DFT results

According to PET-OMAD-S (machine-learned potential), Al2 Si1 Ti3 Zr3 [P-62m, no. 189] has a formation energy of -0.48 eV per atom.

According to r2SCAN, Cd2 Mg1 Te5 Zn2 [I-4m2, no. 119] has a formation energy of -0.65 eV per atom.

According to HSE06, Sn3Ge3Si2 [Pmm2] (remark: doubtful: it includes the strain energy of another functional's geometry) has a formation energy of 0.11 eV per atom.

At the vdW-DF-cx level, Cd1 Mg2 Se5 Zn2 [R3m, no. 160] (remark: doubtful: it includes the strain energy of another functional's geometry) shows a formation energy of -0.85 eV per atom.

According to MACE-MPA-0 (machine-learned potential), Pd2 Rb4 S1 Se3 [Cm, no. 8] has a formation energy of -0.89 eV per atom.

At the PBEsol level, alpha-cristobalite-like carbon dioxide shows a formation energy of -0.98 eV per atom.

According to SCAN+rVV10, Co1 Ir1 Ru1 Ta1 [Pmmm, no. 47] has a formation energy of -0.43 eV per atom.

At the HSE06 level, Pb4 S2 Se1 Te1 [I-4m2, no. 119] shows a formation energy of -0.51 eV per atom.

At the r2SCAN level, Cd1 Pb2 Se2 Te1 [P-3m1, no. 164] shows a formation energy of -0.58 eV per atom.

At the PET-OMat-S (machine-learned potential) level, Br5 Cl1 Pb2 Sr1 [Cm, no. 8] shows a formation energy of -1.53 eV per atom.

According to r2SCAN, Ba2SrAs2 [P-3m1] has a formation energy of -1.29 eV per atom.

At the optB86b-vdW level, Ni1 Rh1 Ru2 [P2/m, no. 10] shows a formation energy of 0.14 eV per atom.